According to r²SCAN with HSE06 band edges, O vacancy in BaCa2Si3O9 (P-1) (site 2i at 0.23 0.6 0.88, in the growth that favours it most) (remark: further charges may be stable) has an energy of defect formation with the Fermi level at the gap centre of 1.09 eV.
According to r2SCAN, an AgPdGaO4(0 0 1) slab (Imma) (top layer a half-occupied layer of Ag, then 2 O) has an average surface formation energy of 1.11 J/m² and a directionally averaged mean tensile surface stress f of 0.4 N/m.
According to r²SCAN+rVV10, SrMg2I6 (C2/m) has a nearest-neighbour Mg–I distance of 2.91 Å and a nearest-neighbour Sr–I distance of 3.23 Å.
According to r²SCAN with HSE06 band edges, Mg_Al in Y3Al5O12 garnet (site 16a at 0 0 0) has a photoluminescence linewidth at room temperature for recombination of a conduction-band electron with the defect in charge state 0 of 0.69 eV.
According to r2SCAN, the (01-11) surface of Li3NdBi2 (P-3m1) (ending in half a plane of Li over Li and Bi) has an isotropic surface stress f (tensile positive) of 0.4 N/m.
At the r2SCAN level, the (110) surface of La2NiRh2 (Cmce) (ending in half a plane of Ni over LaRh) shows an isotropic surface stress f (tensile positive) of 1.6 N/m.
According to HSE06, N_O in coesite (SiO2) (C2/c) (site 8f at 0.21 0.46 0.98) has an E(0/+) - E_VBM of 1.23 eV, a donor ionization energy (0/+) of 6.48 eV, an acceptor ionization energy (-/0) of 3.54 eV and an E_CBM - E(-/0) of 4.17 eV.
According to r²SCAN with HSE06 band edges, N_O in Ca2HfO4 (Pbam) (site 4g at 0.23 0.04 0) has a photoluminescence linewidth at room temperature for recombination of a conduction-band electron with the defect in charge state 0 of 0.70 eV.
At the r²SCAN+U level, the (110) surface of LuMoO4 (C2/c) (ending in LuO over O, from the bulk band edges) shows a conduction band minimum below the vacuum level of 2.73 eV.
At the HSE06 level, the Zr_Ga–O_i center in β-Ga2O3 (C2/m) shows a metastable E(0/+) - E_VBM of 2.63 eV, a metastable donor ionization energy (0/+) of 1.55 eV, a metastable acceptor ionization energy (-/0) of 2.22 eV and a metastable E_CBM - E(-/0) of 1.96 eV.
At the HSE06 level, a rock-salt PbS(1 1 1) slab (top layer a half-occupied layer of Pb, then S, from the bulk band edges) shows a conduction band minimum below the vacuum level of 3.14 eV. In the lab, PbS (Fm-3m) shows an electron affinity of 4.6 eV (300 K).
According to r²SCAN+rVV10 with HSE06 band edges, La on Sr's site in Rb2SrThS4 (P2/m) (in the growth that favours it most) (remark: further charges may be stable) has an energy of defect formation with the Fermi level at the gap centre of -1.19 eV.